Relaxed structures from a DFT study of Ru(Me-amd)2(CO)2 adsorbed on Al-terminated RuAl(100) precovered with 2.5 CH3 per nm²

They can include metastable forms and reference structures, such as a clean host or a free molecule. Learned potentials proposed many of the starting structures, and made any amorphous part.

A slab (Al72C4H12Ru54), relaxed in rev-vdW-DF2 with the first 72 atoms held:
142
Lattice="12.6974 0 0 0 12.6974 0 0 0 25" pbc="T T F"
Al 0 0 6
Al 4.233 0 6
Al 8.465 0 6
Al 2.116 2.116 6
Al 6.349 2.116 6
Al 10.581 2.116 6
Al 0 4.233 6
Al 4.233 4.233 6
Al 8.465 4.233 6
Al 2.116 6.349 6
Al 6.349 6.349 6
Al 10.581 6.349 6
Al 0 8.465 6
Al 4.233 8.465 6
Al 8.465 8.465 6
Al 2.116 10.581 6
Al 6.349 10.581 6
Al 10.581 10.581 6
Ru 2.116 0 7.496
Ru 6.349 0 7.496
Ru 10.581 0 7.496
Ru 0 2.116 7.496
Ru 4.233 2.116 7.496
Ru 8.465 2.116 7.496
Ru 2.116 4.233 7.496
Ru 6.349 4.233 7.496
Ru 10.581 4.233 7.496
Ru 0 6.349 7.496
Ru 4.233 6.349 7.496
Ru 8.465 6.349 7.496
Ru 2.116 8.465 7.496
Ru 6.349 8.465 7.496
Ru 10.581 8.465 7.496
Ru 0 10.581 7.496
Ru 4.233 10.581 7.496
Ru 8.465 10.581 7.496
Al 0 0 8.993
Al 4.233 0 8.993
Al 8.465 0 8.993
Al 2.116 2.116 8.993
Al 6.349 2.116 8.993
Al 10.581 2.116 8.993
Al 0 4.233 8.993
Al 4.233 4.233 8.993
Al 8.465 4.233 8.993
Al 2.116 6.349 8.993
Al 6.349 6.349 8.993
Al 10.581 6.349 8.993
Al 0 8.465 8.993
Al 4.233 8.465 8.993
Al 8.465 8.465 8.993
Al 2.116 10.581 8.993
Al 6.349 10.581 8.993
Al 10.581 10.581 8.993
Ru 2.116 0 10.489
Ru 6.349 0 10.489
Ru 10.581 0 10.489
Ru 0 2.116 10.489
Ru 4.233 2.116 10.489
Ru 8.465 2.116 10.489
Ru 2.116 4.233 10.489
Ru 6.349 4.233 10.489
Ru 10.581 4.233 10.489
Ru 0 6.349 10.489
Ru 4.233 6.349 10.489
Ru 8.465 6.349 10.489
Ru 2.116 8.465 10.489
Ru 6.349 8.465 10.489
Ru 10.581 8.465 10.489
Ru 0 10.581 10.489
Ru 4.233 10.581 10.489
Ru 8.465 10.581 10.489
Al 8.465 0 11.947
Al 4.236 0 11.96
Al 12.694 0 11.96
Al 2.116 2.121 11.954
Al 6.345 2.12 11.954
Al 10.585 2.12 11.954
Al 0.004 4.235 11.988
Al 4.229 4.237 11.988
Al 8.465 4.229 11.96
Al 2.116 6.349 11.958
Al 6.344 6.348 11.954
Al 10.586 6.349 11.954
Al 0.003 8.461 11.988
Al 4.229 8.462 11.988
Al 8.465 8.469 11.96
Al 2.117 10.576 11.954
Al 6.345 10.577 11.954
Al 10.585 10.577 11.954
Ru 2.116 0 13.493
Ru 6.352 0.001 13.516
Ru 10.578 -0.001 13.516
Ru 4.234 2.143 13.537
Ru 8.465 2.113 13.516
Ru 12.695 2.143 13.54
Ru 2.117 4.23 13.518
Ru 6.322 4.23 13.539
Ru 10.608 4.231 13.538
Ru 4.235 6.35 13.518
Ru 8.465 6.349 13.494
Ru 12.694 6.348 13.518
Ru 2.116 8.468 13.518
Ru 6.322 8.466 13.538
Ru 10.608 8.467 13.539
Ru 4.235 10.554 13.54
Ru 8.465 10.584 13.516
Ru 12.696 10.554 13.537
Al 0.005 0 14.75
Al 4.228 0 14.75
Al 8.465 4.237 14.75
Al 2.116 6.349 14.731
Al 8.465 8.46 14.75
Al 8.465 0 14.77
Al 2.116 2.122 14.757
Al 6.346 2.12 14.772
Al 10.584 2.118 14.771
Al 6.343 6.349 14.758
Al 10.587 6.348 14.758
Al 2.116 10.576 14.757
Al 6.346 10.58 14.771
Al 10.584 10.577 14.772
Al 0.032 4.259 15.081
Al 4.204 4.265 15.079
Al 0.029 8.432 15.079
Al 4.201 8.438 15.081
C 0.041 4.256 17.087
C 4.202 4.274 17.086
C 0.03 8.423 17.086
C 4.191 8.442 17.087
H 4.247 3.25 17.497
H 0.838 3.611 17.498
H 11.782 3.886 17.498
H 3.297 4.745 17.506
H 5.068 4.821 17.499
H 0.199 5.264 17.508
H 4.042 7.433 17.508
H 0.934 7.948 17.506
H 11.86 7.879 17.498
H 5.144 8.82 17.498
H 3.389 9.08 17.498
H 12.687 9.447 17.497

A slab (Al72C4H12Ru54), relaxed in rev-vdW-DF2 with the first 72 atoms held:
142
Lattice="12.6974 0 0 0 12.6974 0 0 0 25" pbc="T T F"
Al 0 0 6
Al 4.233 0 6
Al 8.465 0 6
Al 2.116 2.116 6
Al 6.349 2.116 6
Al 10.581 2.116 6
Al 0 4.233 6
Al 4.233 4.233 6
Al 8.465 4.233 6
Al 2.116 6.349 6
Al 6.349 6.349 6
Al 10.581 6.349 6
Al 0 8.465 6
Al 4.233 8.465 6
Al 8.465 8.465 6
Al 2.116 10.581 6
Al 6.349 10.581 6
Al 10.581 10.581 6
Ru 2.116 0 7.496
Ru 6.349 0 7.496
Ru 10.581 0 7.496
Ru 0 2.116 7.496
Ru 4.233 2.116 7.496
Ru 8.465 2.116 7.496
Ru 2.116 4.233 7.496
Ru 6.349 4.233 7.496
Ru 10.581 4.233 7.496
Ru 0 6.349 7.496
Ru 4.233 6.349 7.496
Ru 8.465 6.349 7.496
Ru 2.116 8.465 7.496
Ru 6.349 8.465 7.496
Ru 10.581 8.465 7.496
Ru 0 10.581 7.496
Ru 4.233 10.581 7.496
Ru 8.465 10.581 7.496
Al 0 0 8.993
Al 4.233 0 8.993
Al 8.465 0 8.993
Al 2.116 2.116 8.993
Al 6.349 2.116 8.993
Al 10.581 2.116 8.993
Al 0 4.233 8.993
Al 4.233 4.233 8.993
Al 8.465 4.233 8.993
Al 2.116 6.349 8.993
Al 6.349 6.349 8.993
Al 10.581 6.349 8.993
Al 0 8.465 8.993
Al 4.233 8.465 8.993
Al 8.465 8.465 8.993
Al 2.116 10.581 8.993
Al 6.349 10.581 8.993
Al 10.581 10.581 8.993
Ru 2.116 0 10.489
Ru 6.349 0 10.489
Ru 10.581 0 10.489
Ru 0 2.116 10.489
Ru 4.233 2.116 10.489
Ru 8.465 2.116 10.489
Ru 2.116 4.233 10.489
Ru 6.349 4.233 10.489
Ru 10.581 4.233 10.489
Ru 0 6.349 10.489
Ru 4.233 6.349 10.489
Ru 8.465 6.349 10.489
Ru 2.116 8.465 10.489
Ru 6.349 8.465 10.489
Ru 10.581 8.465 10.489
Ru 0 10.581 10.489
Ru 4.233 10.581 10.489
Ru 8.465 10.581 10.489
Al 4.232 0 11.959
Al 12.696 0.008 11.954
Al 2.117 2.121 11.956
Al 6.347 2.12 11.953
Al 10.582 2.12 11.954
Al 0.007 4.229 11.979
Al 4.226 4.236 11.988
Al 8.466 4.236 11.967
Al 2.118 6.348 11.956
Al 10.581 6.349 11.954
Al 6.347 6.35 11.956
Al 4.239 8.461 11.988
Al 8.458 8.469 11.979
Al 12.696 8.461 11.967
Al 2.118 10.577 11.952
Al 6.348 10.576 11.956
Al 10.58 10.578 11.954
Al 8.466 12.689 11.954
Ru 2.114 -0.001 13.505
Ru 6.351 0 13.505
Ru 10.581 0 13.514
Ru 4.233 2.143 13.537
Ru 8.466 2.113 13.527
Ru 12.696 2.146 13.534
Ru 2.118 4.231 13.529
Ru 6.322 4.23 13.527
Ru 10.609 4.23 13.534
Ru 4.232 6.348 13.517
Ru 12.695 6.319 13.51
Ru 8.468 6.379 13.51
Ru 2.143 8.468 13.527
Ru 6.346 8.467 13.529
Ru 10.553 8.467 13.534
Ru 4.232 10.555 13.537
Ru 8.466 10.552 13.534
Ru 12.696 10.584 13.527
Al 4.232 0 14.749
Al 8.463 4.261 14.742
Al 2.12 6.347 14.744
Al 6.345 6.35 14.744
Al 0.002 8.437 14.743
Al 0.002 0.025 14.76
Al 2.119 2.122 14.761
Al 6.346 2.118 14.766
Al 10.585 2.119 14.772
Al 10.581 6.349 14.759
Al 2.119 10.579 14.767
Al 6.346 10.575 14.761
Al 10.578 10.579 14.772
Al 8.463 12.672 14.76
Al 0.031 4.241 15.082
Al 4.213 4.26 15.08
Al 4.252 8.434 15.08
Al 8.433 8.458 15.082
C 0.03 4.276 17.089
C 4.247 4.256 17.086
C 4.217 8.432 17.086
C 8.434 8.425 17.089
H 0.366 3.318 17.522
H 4.893 3.452 17.481
H 3.243 4.103 17.519
H 11.72 4.474 17.495
H 0.696 5.058 17.494
H 4.63 5.206 17.499
H 3.58 7.627 17.492
H 7.861 7.573 17.494
H 5.222 8.295 17.521
H 9.457 8.343 17.497
H 7.99 9.34 17.52
H 3.825 9.384 17.486

A slab (Al72C4H12Ru54), relaxed in rev-vdW-DF2 with the first 72 atoms held:
142
Lattice="12.6974 0 0 0 12.6974 0 0 0 25" pbc="T T F"
Al 0 0 6
Al 4.233 0 6
Al 8.465 0 6
Al 2.116 2.116 6
Al 6.349 2.116 6
Al 10.581 2.116 6
Al 0 4.233 6
Al 4.233 4.233 6
Al 8.465 4.233 6
Al 2.116 6.349 6
Al 6.349 6.349 6
Al 10.581 6.349 6
Al 0 8.465 6
Al 4.233 8.465 6
Al 8.465 8.465 6
Al 2.116 10.581 6
Al 6.349 10.581 6
Al 10.581 10.581 6
Ru 2.116 0 7.496
Ru 6.349 0 7.496
Ru 10.581 0 7.496
Ru 0 2.116 7.496
Ru 4.233 2.116 7.496
Ru 8.465 2.116 7.496
Ru 2.116 4.233 7.496
Ru 6.349 4.233 7.496
Ru 10.581 4.233 7.496
Ru 0 6.349 7.496
Ru 4.233 6.349 7.496
Ru 8.465 6.349 7.496
Ru 2.116 8.465 7.496
Ru 6.349 8.465 7.496
Ru 10.581 8.465 7.496
Ru 0 10.581 7.496
Ru 4.233 10.581 7.496
Ru 8.465 10.581 7.496
Al 0 0 8.993
Al 4.233 0 8.993
Al 8.465 0 8.993
Al 2.116 2.116 8.993
Al 6.349 2.116 8.993
Al 10.581 2.116 8.993
Al 0 4.233 8.993
Al 4.233 4.233 8.993
Al 8.465 4.233 8.993
Al 2.116 6.349 8.993
Al 6.349 6.349 8.993
Al 10.581 6.349 8.993
Al 0 8.465 8.993
Al 4.233 8.465 8.993
Al 8.465 8.465 8.993
Al 2.116 10.581 8.993
Al 6.349 10.581 8.993
Al 10.581 10.581 8.993
Ru 2.116 0 10.489
Ru 6.349 0 10.489
Ru 10.581 0 10.489
Ru 0 2.116 10.489
Ru 4.233 2.116 10.489
Ru 8.465 2.116 10.489
Ru 2.116 4.233 10.489
Ru 6.349 4.233 10.489
Ru 10.581 4.233 10.489
Ru 0 6.349 10.489
Ru 4.233 6.349 10.489
Ru 8.465 6.349 10.489
Ru 2.116 8.465 10.489
Ru 6.349 8.465 10.489
Ru 10.581 8.465 10.489
Ru 0 10.581 10.489
Ru 4.233 10.581 10.489
Ru 8.465 10.581 10.489
Al 0.007 0.001 11.99
Al 4.225 0.001 11.99
Al 2.116 2.097 11.964
Al 6.35 2.113 11.952
Al 10.58 2.113 11.951
Al 0.002 4.23 11.954
Al 4.231 4.23 11.954
Al 8.465 4.23 11.956
Al 6.35 6.347 11.951
Al 10.579 6.347 11.951
Al 2.116 6.35 11.956
Al -0.001 8.476 11.956
Al 4.233 8.476 11.956
Al 8.465 8.47 11.955
Al 2.116 10.585 11.974
Al 6.34 10.584 11.961
Al 10.59 10.584 11.961
Al 8.465 12.695 11.984
Ru 6.351 -0.001 13.52
Ru 10.578 -0.001 13.52
Ru 0.001 2.092 13.508
Ru 4.231 2.092 13.508
Ru 8.465 2.089 13.521
Ru 2.116 4.234 13.524
Ru 6.349 4.235 13.516
Ru 10.581 4.235 13.515
Ru 4.234 6.348 13.536
Ru 8.465 6.35 13.549
Ru 12.696 6.348 13.536
Ru 2.116 8.485 13.501
Ru 6.35 8.461 13.507
Ru 10.58 8.461 13.507
Ru 0.038 10.624 13.54
Ru 4.195 10.623 13.54
Ru 8.465 10.609 13.53
Ru 2.116 12.644 13.578
Al 2.116 2.08 14.748
Al 0.005 8.499 14.746
Al 4.228 8.499 14.746
Al 6.323 10.59 14.747
Al 10.607 10.59 14.748
Al 6.346 2.104 14.751
Al 10.584 2.104 14.751
Al 0.001 4.201 14.762
Al 4.232 4.201 14.762
Al 8.465 4.201 14.761
Al 2.116 6.378 14.766
Al 6.346 6.351 14.778
Al 10.584 6.351 14.777
Al 8.465 8.498 14.764
Al 4.246 0.016 15.087
Al 12.684 0.016 15.087
Al 2.116 10.557 15.107
Al 8.464 12.692 15.08
C 4.384 0.157 17.085
C 12.547 0.164 17.084
C 2.114 10.258 17.092
C 8.461 12.68 17.085
H 5.189 0.854 17.379
H 11.743 0.864 17.375
H 1.228 9.673 17.401
H 3.002 9.679 17.404
H 0.783 0.537 17.541
H 3.451 0.528 17.544
H 8.432 1.002 17.509
H 7.585 12.145 17.491
H 9.361 12.192 17.496
H 4.609 11.887 17.566
H 12.321 11.897 17.57
H 2.11 11.184 17.685

A slab (Al72C4H12Ru54), relaxed in rev-vdW-DF2 with the first 72 atoms held:
142
Lattice="12.6974 0 0 0 12.6974 0 0 0 25" pbc="T T F"
Al 0 0 6
Al 4.233 0 6
Al 8.465 0 6
Al 2.116 2.116 6
Al 6.349 2.116 6
Al 10.581 2.116 6
Al 0 4.233 6
Al 4.233 4.233 6
Al 8.465 4.233 6
Al 2.116 6.349 6
Al 6.349 6.349 6
Al 10.581 6.349 6
Al 0 8.465 6
Al 4.233 8.465 6
Al 8.465 8.465 6
Al 2.116 10.581 6
Al 6.349 10.581 6
Al 10.581 10.581 6
Ru 2.116 0 7.496
Ru 6.349 0 7.496
Ru 10.581 0 7.496
Ru 0 2.116 7.496
Ru 4.233 2.116 7.496
Ru 8.465 2.116 7.496
Ru 2.116 4.233 7.496
Ru 6.349 4.233 7.496
Ru 10.581 4.233 7.496
Ru 0 6.349 7.496
Ru 4.233 6.349 7.496
Ru 8.465 6.349 7.496
Ru 2.116 8.465 7.496
Ru 6.349 8.465 7.496
Ru 10.581 8.465 7.496
Ru 0 10.581 7.496
Ru 4.233 10.581 7.496
Ru 8.465 10.581 7.496
Al 0 0 8.993
Al 4.233 0 8.993
Al 8.465 0 8.993
Al 2.116 2.116 8.993
Al 6.349 2.116 8.993
Al 10.581 2.116 8.993
Al 0 4.233 8.993
Al 4.233 4.233 8.993
Al 8.465 4.233 8.993
Al 2.116 6.349 8.993
Al 6.349 6.349 8.993
Al 10.581 6.349 8.993
Al 0 8.465 8.993
Al 4.233 8.465 8.993
Al 8.465 8.465 8.993
Al 2.116 10.581 8.993
Al 6.349 10.581 8.993
Al 10.581 10.581 8.993
Ru 2.116 0 10.489
Ru 6.349 0 10.489
Ru 10.581 0 10.489
Ru 0 2.116 10.489
Ru 4.233 2.116 10.489
Ru 8.465 2.116 10.489
Ru 2.116 4.233 10.489
Ru 6.349 4.233 10.489
Ru 10.581 4.233 10.489
Ru 0 6.349 10.489
Ru 4.233 6.349 10.489
Ru 8.465 6.349 10.489
Ru 2.116 8.465 10.489
Ru 6.349 8.465 10.489
Ru 10.581 8.465 10.489
Ru 0 10.581 10.489
Ru 4.233 10.581 10.489
Ru 8.465 10.581 10.489
Al 8.47 0 11.956
Al 2.112 2.118 11.967
Al 6.357 2.118 11.954
Al 10.577 2.109 11.979
Al 0 4.233 11.954
Al 4.229 4.234 11.954
Al 8.468 4.231 11.954
Al 6.341 6.347 11.954
Al 10.585 6.347 11.967
Al 2.12 6.356 11.979
Al 0.001 8.466 11.956
Al 4.228 8.465 11.956
Al 8.469 8.467 11.953
Al 2.113 10.575 11.988
Al 6.349 10.581 11.96
Al 10.585 10.587 11.988
Al -0.001 12.696 11.956
Al 4.229 12.695 11.953
Ru 6.348 0.002 13.505
Ru 4.235 2.118 13.527
Ru 8.494 2.118 13.534
Ru 12.667 2.119 13.51
Ru 6.348 4.233 13.514
Ru 10.579 4.205 13.534
Ru 2.118 4.26 13.534
Ru 0.03 6.346 13.51
Ru 4.203 6.347 13.534
Ru 8.462 6.347 13.527
Ru 2.118 8.467 13.529
Ru 6.35 8.463 13.505
Ru 10.578 8.492 13.527
Ru 0 10.581 13.516
Ru 4.206 10.581 13.537
Ru 8.492 10.581 13.537
Ru 2.119 12.671 13.527
Ru 10.579 12.695 13.529
Al 2.088 2.115 14.742
Al 10.609 6.35 14.742
Al 0.002 8.469 14.743
Al 6.349 10.581 14.749
Al 12.695 12.693 14.744
Al 6.374 2.115 14.76
Al 0 4.233 14.759
Al 4.23 4.236 14.772
Al 8.467 4.229 14.772
Al 6.324 6.35 14.76
Al 4.227 8.467 14.761
Al 8.468 8.468 14.767
Al 4.23 12.694 14.767
Al 8.471 12.695 14.761
Al 10.587 2.085 15.082
Al 2.108 6.38 15.082
Al 2.087 10.561 15.08
Al 10.612 10.601 15.08
C 10.614 2.085 17.089
C 2.076 6.38 17.089
C 2.085 10.595 17.086
C 10.617 10.568 17.085
H 9.742 1.56 17.517
H 11.514 1.589 17.495
H 10.603 3.11 17.499
H 1.937 5.362 17.496
H 3.014 6.77 17.52
H 1.258 7 17.495
H 2.126 9.58 17.52
H 11.44 9.954 17.491
H 9.677 10.151 17.489
H 1.181 11.079 17.494
H 2.954 11.148 17.485
H 10.729 11.577 17.519

A slab (Al72C14H30N4O2Ru55), relaxed in rev-vdW-DF2 with the first 72 atoms held:
177
Lattice="12.6974 0 0 0 12.6974 0 0 0 32.5" pbc="T T F"
Al 0 0 6
Al 4.233 0 6
Al 8.465 0 6
Al 2.116 2.116 6
Al 6.349 2.116 6
Al 10.581 2.116 6
Al 0 4.233 6
Al 4.233 4.233 6
Al 8.465 4.233 6
Al 2.116 6.349 6
Al 6.349 6.349 6
Al 10.581 6.349 6
Al 0 8.465 6
Al 4.233 8.465 6
Al 8.465 8.465 6
Al 2.116 10.581 6
Al 6.349 10.581 6
Al 10.581 10.581 6
Ru 2.116 0 7.496
Ru 6.349 0 7.496
Ru 10.581 0 7.496
Ru 0 2.116 7.496
Ru 4.233 2.116 7.496
Ru 8.465 2.116 7.496
Ru 2.116 4.233 7.496
Ru 6.349 4.233 7.496
Ru 10.581 4.233 7.496
Ru 0 6.349 7.496
Ru 4.233 6.349 7.496
Ru 8.465 6.349 7.496
Ru 2.116 8.465 7.496
Ru 6.349 8.465 7.496
Ru 10.581 8.465 7.496
Ru 0 10.581 7.496
Ru 4.233 10.581 7.496
Ru 8.465 10.581 7.496
Al 0 0 8.993
Al 4.233 0 8.993
Al 8.465 0 8.993
Al 2.116 2.116 8.993
Al 6.349 2.116 8.993
Al 10.581 2.116 8.993
Al 0 4.233 8.993
Al 4.233 4.233 8.993
Al 8.465 4.233 8.993
Al 2.116 6.349 8.993
Al 6.349 6.349 8.993
Al 10.581 6.349 8.993
Al 0 8.465 8.993
Al 4.233 8.465 8.993
Al 8.465 8.465 8.993
Al 2.116 10.581 8.993
Al 6.349 10.581 8.993
Al 10.581 10.581 8.993
Ru 2.116 0 10.489
Ru 6.349 0 10.489
Ru 10.581 0 10.489
Ru 0 2.116 10.489
Ru 4.233 2.116 10.489
Ru 8.465 2.116 10.489
Ru 2.116 4.233 10.489
Ru 6.349 4.233 10.489
Ru 10.581 4.233 10.489
Ru 0 6.349 10.489
Ru 4.233 6.349 10.489
Ru 8.465 6.349 10.489
Ru 2.116 8.465 10.489
Ru 6.349 8.465 10.489
Ru 10.581 8.465 10.489
Ru 0 10.581 10.489
Ru 4.233 10.581 10.489
Ru 8.465 10.581 10.489
Al 4.228 4.207 11.937
Al 6.374 6.351 11.943
Al 0.002 0.006 11.955
Al 8.452 -0.001 11.967
Al 2.116 2.117 12.001
Al 6.349 2.083 12.002
Al 10.58 2.127 11.996
Al 8.477 4.224 11.952
Al 12.694 4.237 11.963
Al 10.601 6.341 11.988
Al 2.094 6.351 11.967
Al 4.233 8.484 11.954
Al 8.467 8.472 11.953
Al 12.689 8.46 11.954
Al 2.124 10.603 11.977
Al 6.337 10.593 11.986
Al 10.57 10.58 11.97
Al 4.237 12.694 11.974
Ru 4.227 6.343 13.414
Ru 2.113 0.016 13.543
Ru 10.572 0.03 13.513
Ru 0.002 2.127 13.524
Ru 4.228 2.117 13.53
Ru 8.465 2.114 13.54
Ru 2.121 4.247 13.51
Ru 6.355 4.202 13.477
Ru 10.584 4.234 13.533
Ru 8.503 6.342 13.507
Ru 10.587 8.438 13.526
Ru 2.116 8.483 13.475
Ru 6.333 8.479 13.508
Ru 0.025 10.587 13.512
Ru 4.216 10.566 13.539
Ru 0.012 6.353 13.553
Ru 8.411 10.578 13.556
Ru 6.347 12.676 13.583
Al 12.69 0.018 14.74
Al 8.463 4.232 14.75
Al 4.243 4.253 14.719
Al 6.343 6.335 14.695
Al 8.461 8.444 14.732
Al 0.024 8.468 14.749
Al 10.572 10.583 14.72
Al 8.468 0.007 14.778
Al 0.006 4.234 14.758
Al 4.229 8.431 14.829
Al 4.227 12.693 14.759
Al 2.176 6.377 14.913
Al 6.242 10.51 15.044
Al 2.14 10.565 14.987
Al 6.333 2.119 15.055
Al 10.59 2.138 15.073
Al 2.121 2.164 15.062
Al 10.599 6.334 15.078
C 3.516 7.858 16.634
O 2.744 6.832 16.731
H 6.905 8.068 17.007
N 2.2 10.655 16.991
C 10.623 2.069 17.087
C 6.246 2.323 17.058
C 2.113 2.504 17.057
C 10.59 6.381 17.094
N 6.065 10.003 17.079
H 2.992 12.615 17.08
H 2.105 3.597 17.22
H 8.14 9.364 17.151
H 1.232 12.562 17.24
H 5.793 3.293 17.331
H 12.238 10.883 17.258
H 11.314 1.288 17.456
H 5.619 1.545 17.525
H 9.629 1.843 17.511
H 7.239 2.294 17.543
H 10.952 3.023 17.535
H 10.003 5.558 17.538
H 11.612 6.302 17.507
H 10.157 7.325 17.476
C 7.125 9.04 17.47
H 8.132 11.583 17.503
C 2.166 12.032 17.512
H 1.228 2.104 17.581
H 3.011 2.127 17.577
Ru 3.949 9.279 17.833
C 1.345 9.871 17.814
H 11.969 9.236 17.878
C 12.578 10.146 17.998
C 6.087 11.096 17.99
H 7.24 0.2 18.315
C 7.382 11.811 18.274
N 2.042 9.014 18.486
H 7.15 8.89 18.562
N 4.96 11.308 18.572
H 2.268 12.046 18.61
H 1.819 7.025 19.037
H 12.379 10.547 19.007
C 4.668 8.181 19.104
H 4.327 0.536 19.17
H 7.792 11.488 19.246
C 1.502 8.017 19.388
H 0.405 8.051 19.433
C 4.803 12.333 19.59
O 5.02 7.443 19.939
H 5.752 12.637 20.057
H 1.915 8.178 20.394
H 4.137 11.943 20.372

A slab (Al72C14H30N4O2Ru55), relaxed in rev-vdW-DF2 with the first 72 atoms held:
177
Lattice="12.6974 0 0 0 12.6974 0 0 0 32.5" pbc="T T F"
Al 0 0 6
Al 4.233 0 6
Al 8.465 0 6
Al 2.116 2.116 6
Al 6.349 2.116 6
Al 10.581 2.116 6
Al 0 4.233 6
Al 4.233 4.233 6
Al 8.465 4.233 6
Al 2.116 6.349 6
Al 6.349 6.349 6
Al 10.581 6.349 6
Al 0 8.465 6
Al 4.233 8.465 6
Al 8.465 8.465 6
Al 2.116 10.581 6
Al 6.349 10.581 6
Al 10.581 10.581 6
Ru 2.116 0 7.496
Ru 6.349 0 7.496
Ru 10.581 0 7.496
Ru 0 2.116 7.496
Ru 4.233 2.116 7.496
Ru 8.465 2.116 7.496
Ru 2.116 4.233 7.496
Ru 6.349 4.233 7.496
Ru 10.581 4.233 7.496
Ru 0 6.349 7.496
Ru 4.233 6.349 7.496
Ru 8.465 6.349 7.496
Ru 2.116 8.465 7.496
Ru 6.349 8.465 7.496
Ru 10.581 8.465 7.496
Ru 0 10.581 7.496
Ru 4.233 10.581 7.496
Ru 8.465 10.581 7.496
Al 0 0 8.993
Al 4.233 0 8.993
Al 8.465 0 8.993
Al 2.116 2.116 8.993
Al 6.349 2.116 8.993
Al 10.581 2.116 8.993
Al 0 4.233 8.993
Al 4.233 4.233 8.993
Al 8.465 4.233 8.993
Al 2.116 6.349 8.993
Al 6.349 6.349 8.993
Al 10.581 6.349 8.993
Al 0 8.465 8.993
Al 4.233 8.465 8.993
Al 8.465 8.465 8.993
Al 2.116 10.581 8.993
Al 6.349 10.581 8.993
Al 10.581 10.581 8.993
Ru 2.116 0 10.489
Ru 6.349 0 10.489
Ru 10.581 0 10.489
Ru 0 2.116 10.489
Ru 4.233 2.116 10.489
Ru 8.465 2.116 10.489
Ru 2.116 4.233 10.489
Ru 6.349 4.233 10.489
Ru 10.581 4.233 10.489
Ru 0 6.349 10.489
Ru 4.233 6.349 10.489
Ru 8.465 6.349 10.489
Ru 2.116 8.465 10.489
Ru 6.349 8.465 10.489
Ru 10.581 8.465 10.489
Ru 0 10.581 10.489
Ru 4.233 10.581 10.489
Ru 8.465 10.581 10.489
Al 6.361 6.352 11.948
Al 4.241 0 11.961
Al 12.694 0.012 11.951
Al 2.104 2.13 11.967
Al 6.353 2.099 11.962
Al 10.578 2.136 11.979
Al 0.01 4.243 11.991
Al 4.226 4.212 11.963
Al 8.484 4.229 11.966
Al 10.603 6.33 11.996
Al 2.094 6.355 11.975
Al 12.69 8.45 11.96
Al 4.235 8.468 11.966
Al 8.465 8.473 11.95
Al 2.121 10.588 11.961
Al 6.335 10.583 11.976
Al 10.571 10.58 11.969
Al 8.456 12.69 11.956
Ru 10.574 0.026 13.503
Ru 4.233 2.14 13.516
Ru 8.492 2.114 13.511
Ru 12.652 2.166 13.526
Ru 6.328 4.228 13.506
Ru 2.136 4.281 13.546
Ru 4.218 6.303 13.453
Ru 8.499 6.342 13.496
Ru 10.586 8.441 13.508
Ru 2.117 8.491 13.468
Ru 6.334 8.485 13.506
Ru 0.023 10.587 13.524
Ru 4.208 10.574 13.547
Ru 2.114 12.677 13.492
Ru 10.636 4.235 13.593
Ru 0.006 6.306 13.579
Ru 8.413 10.578 13.565
Ru 6.346 12.649 13.556
Al 4.222 0.017 14.748
Al 12.691 0.043 14.72
Al 2.092 2.13 14.713
Al 6.366 2.104 14.742
Al 8.473 4.235 14.744
Al 6.342 6.36 14.712
Al 0.019 8.441 14.737
Al 8.464 8.439 14.729
Al 10.574 10.58 14.724
Al 8.472 0.008 14.76
Al 4.233 8.422 14.823
Al 2.165 6.41 14.937
Al 6.235 10.507 15.036
Al 2.129 10.57 14.993
Al 10.57 2.128 15.09
Al 0.067 4.232 15.121
Al 4.231 4.231 15.075
Al 10.589 6.346 15.091
C 3.489 7.944 16.644
O 2.696 6.943 16.757
N 2.131 10.77 16.987
H 2.872 0.059 17.055
C 10.453 1.913 17.091
C 0.301 4.191 17.117
C 4.341 4.161 17.08
C 10.475 6.55 17.094
H 6.97 8.229 17.102
N 6.04 10.124 17.072
H 8.136 9.584 17.235
H 1.105 12.659 17.191
H 12.173 10.964 17.296
H 9.793 1.067 17.357
H 0.82 3.265 17.43
H 4.961 3.302 17.4
H 9.855 7.424 17.37
H 11.438 1.711 17.549
H 0.923 5.035 17.463
H 4.798 5.068 17.514
H 11.473 6.698 17.546
C 7.13 9.227 17.537
H 8.067 11.793 17.451
C 2.053 12.157 17.481
H 10.049 2.81 17.592
H 3.35 4.048 17.554
H 10.031 5.671 17.592
H 12.049 4.231 17.671
Ru 3.919 9.395 17.822
C 1.302 9.972 17.823
H 7.031 0.484 17.892
H 11.94 9.299 17.878
C 6.011 11.282 17.893
C 12.531 10.218 18.017
C 7.242 12.121 18.099
N 2.018 9.123 18.484
N 4.882 11.486 18.477
H 7.12 9.117 18.633
H 2.132 12.188 18.579
H 4.616 0.871 18.815
H 1.832 7.129 19.043
H 12.327 10.591 19.035
C 4.648 8.305 19.091
H 7.585 12.059 19.145
H 0.399 8.129 19.433
C 1.496 8.117 19.389
C 4.724 12.621 19.374
O 5.016 7.574 19.924
H 3.819 12.481 19.978
H 5.58 0.035 20.06
H 1.906 8.293 20.395
